Within PW6B95-D3(BJ)//ωB97X-D3(BJ), the gas-phase reaction WCl5 + cyclo[OSiH2OSiH2] → W(OSiH2OSiH2Cl)Cl4 (second reactant: a molecular model of a siloxane ring of two Si; surface modeled: silica) (remark: not checked against measurements; strong spin-orbit coupling is left out) is found to have an activation enthalpy at 298 K (from separated reactants, doublet path) of -57.2 kJ/mol. Within r²SCAN-D4//PBE0-D3(BJ), the gas-phase reaction Al(dmap)I2 → Al(CH3N(CH2)CH2CH(CH3)O)I + HI (dmap: 1-dimethylamino-2-propoxide) (remark: the same calculation in ωB97M-V missed its lab check on main-group barriers; the saddle lies below the separated products; a bond opens before this saddle, over an unknown barrier) is found to have an activation enthalpy at 298 K (one step) of 255.7 kJ/mol. the gas-phase proton-transfer reaction MoOCl3 + HI → MoOCl2I + HCl was studied in PW6B95-D3(BJ)//ωB97X-D3(BJ) (remark: the same calculation in ωB97M-V missed its lab check on activation energies), where its activation enthalpy at 298 K (from separated reactants, doublet path) equals -9.3 kJ/mol. Within PBE0-D3(BJ)//ωB97X-D3(BJ), the reaction MoI4(g) + SiH4(g) → Mo(SiH3)I3(g) + HI(g) (remark: not checked against measurements) is found to have an activation enthalpy at 298 K (from separated reactants, triplet path) of 113.2 kJ/mol. Within PW6B95-D3(BJ)//ωB97X-D3(BJ), the vapor-phase conversion of AlCl3 and SiH3 into AlCl2 and SiH3Cl by an abstraction mechanism (remark: the same calculation in ωB97M-V missed its lab check on activation energies; the saddle lies below the separated products) is found to have an activation enthalpy at 298 K (from separated reactants, doublet path) of 10.2 kJ/mol. the gas-phase reaction MgMe2 + H2O → MgMe(OH) + CH4 was studied in ωB97M(2)//PBE0-D3(BJ) (remark: not checked against measurements; the reactants first form a complex; the barrier from the reactants' complex may be much higher), where its activation enthalpy at 298 K (one step, from separated reactants) equals -28.2 kJ/mol. Within optB88-vdW//PBE0-D3(BJ), the gas-phase reaction Zr(CH3)2Cp2 → Zr(CH2)Cp2 + CH4 (remark: the same calculation in ωB97M-V missed its lab check on main-group barriers) is found to have an activation enthalpy at 298 K (one step) of 143.2 kJ/mol. the gas-phase reaction Ba(iPr-amd)2 + H2O → Ba(OH)(iPr-amd) + HiPr-amd (iPr-amd: N,N'-diisopropylacetamidinato) was studied in r²SCAN-D4//PBE0-D3(BJ) (remark: not checked against measurements; the saddle lies below the separated products; the reactants first form a complex; the barrier from the reactants' complex may be much higher), where its activation enthalpy at 298 K (one step, from separated reactants) equals -78.7 kJ/mol. the gas-phase reaction AlH3 + H2S → AlH2(SH) + H2 was studied in ωB97M(2)//PBE0-D3(BJ) (remark: not checked against measurements; the barrier from the reactants' complex may be much higher), where its activation enthalpy at 298 K (one step, from separated reactants) equals 7.5 kJ/mol. Within CCSD(T)//PBE0-D3(BJ), the gas-phase reaction InH3 + H2S → InH2(SH) + H2 (remark: not checked against measurements; the barrier from the reactants' complex may be much higher) is found to have an activation enthalpy at 298 K (one step, from separated reactants) of 36.8 kJ/mol. the gas-phase proton-transfer reaction RuF5 + N2H4 → Ru(NH2NH)F4 + HF was studied in PW6B95-D3(BJ)//ωB97X-D3(BJ) (remark: the same calculation in ωB97M-V missed its lab check on activation energies), where its activation enthalpy at 298 K (from separated reactants, quartet path) equals -107.4 kJ/mol. the gas-phase reaction SiH3(OtBu) → SiH2 + tBuOH was studied in ωB97M(2)//PBE0-D3(BJ) (remark: not checked against measurements), where its activation enthalpy at 298 K (one step) equals 316.8 kJ/mol. the formation of MoOCl3 and HCl from MoOCl4 and a free H atom via gas-phase abstraction was studied in r²SCAN-D4//ωB97X-D3(BJ) (remark: the same calculation in ωB97M-V missed its lab check on activation energies), where its activation enthalpy at 298 K (from separated reactants, doublet path) equals -16.6 kJ/mol. Within ωB97M-V//ωB97X-D3(BJ), the gas-phase ligand exchange CrO2Cl2 + AlH3 → CrH(O)2Cl + AlH2Cl (remark: not checked against measurements) is found to have an activation enthalpy at 298 K (from separated reactants, singlet path) of -15.8 kJ/mol. the gas-phase reaction SbMe3 + NH3 → SbMe2(NH2) + CH4 was studied in r²SCAN-D4//PBE0-D3(BJ) (remark: not checked against measurements; the barrier from the reactants' complex may be much higher), where its activation enthalpy at 298 K (one step, from separated reactants) equals 175.4 kJ/mol. the gas-phase reaction SeH(NEtMe) → SeH(NHMe) + C2H4 was studied in r²SCAN-D4//PBE0-D3(BJ) (remark: not checked against measurements), where its activation enthalpy at 298 K (one step) equals 238.7 kJ/mol.